Simulation summary

Experiment gives Si (Fd-3m) a defect level below the conduction band of 0.57 eV (for Rh, donor, substitutional). Within r2SCAN, substitutional Rh (RhSi) in elemental silicon (lowest-energy configuration for each charge state) is found to have a (+/0) thermodynamic transition level above the valence band edge of 0.44 eV, a pressure coefficient of ε(+1/0) − E_V of -3 meV/GPa and a linear pressure coefficient of E_CBM − ε(+1/0) of -14 meV/GPa.
Within HSE06, intralayer Mn interstitial in free-standing monolayer 2H-WS2 (remark: the same atoms are lower as another defect; such values missed their lab check) is found to have a (+/0) thermodynamic transition level above the valence band edge of 1.40 eV, a (+/0) thermodynamic transition level below the conduction band edge of 0.97 eV, a (+1/0) transition level referenced to vacuum of -4.72 eV, a (0/-) thermodynamic transition level above the valence band edge of 1.60 eV, a (0/-) thermodynamic transition level below the conduction band edge of 0.77 eV and a (0/-1) transition level referenced to vacuum of -4.52 eV.
Within r2SCAN, an As-for-Hf substitution (AsHf) in monoclinic hafnium(IV) oxide (lowest-energy configuration for each charge state) (remark: not checked against measurements) is found to have a (+/-) thermodynamic transition level above the valence band edge of 1.57 eV, a pressure coefficient of ε(+1/-1) − E_V of 35 meV/GPa and a linear pressure coefficient of E_CBM − ε(+1/-1) of -30 meV/GPa.
Within HSE06, a Co-for-Ga substitution (CoGa) in indium gallium zinc oxide (P2/m) (ordered-cation model, ground-state structure for each q) (remark: the spin is unsure; not checked against measurements) is found to have a (+/0) thermodynamic transition level above the valence band edge of 0.43 eV, a pressure coefficient of ε(+1/0) − E_V of 5 meV/GPa and a linear pressure coefficient of E_CBM − ε(+1/0) of 18 meV/GPa.
Ir on Ga's site in zinc-blende GaAs (F-43m) was studied in DD-RSH-CAM (remark: spin-orbit coupling matters here, and is left out; less sure for a partly filled d or f shell; a charge may not be stable), where its (2+/+) thermodynamic transition level above the valence band edge equals 0.08 eV, its (2+/+) thermodynamic transition level below the conduction band edge equals 1.49 eV, its (-/2-) thermodynamic transition level above the valence band edge equals 1.44 eV and its (-/2-) thermodynamic transition level below the conduction band edge equals 0.13 eV.
Within rev-vdW-DF2, a single-atom H adsorbate on free-standing puckered SnSe monolayer (remark: one charge is never the lowest in HSE06 (negative U); such values missed their lab check) is found to have a (+/0) thermodynamic transition level above the valence band edge of 0.35 eV, a (+/0) thermodynamic transition level below the conduction band edge of 0.67 eV, a (+1/0) transition level referenced to vacuum of -4.19 eV, a (0/-) thermodynamic transition level above the valence band edge of 0.63 eV, a (0/-) thermodynamic transition level below the conduction band edge of 0.39 eV and a (0/-1) transition level referenced to vacuum of -3.91 eV.
Within r²SCAN+rVV10, Mo-substitutional In in freestanding ML 2H-MoSe2 (remark: such values missed their lab check) is found to have a (-/2-) thermodynamic transition level above the valence band edge of 1.80 eV, a (-/2-) thermodynamic transition level below the conduction band edge of -0.23 eV and a (-1/-2) transition level referenced to vacuum of -3.78 eV.
An As-for-Ca substitution (AsCa) in calcium difluoride (Fm-3m) was studied in r²SCAN with HSE06 band edges (remark: a charge may not be stable; the host's gap may be too narrow), where its (-/2-) thermodynamic transition level above the valence band edge equals 7.20 eV and its (-/2-) thermodynamic transition level below the conduction band edge equals 2.24 eV.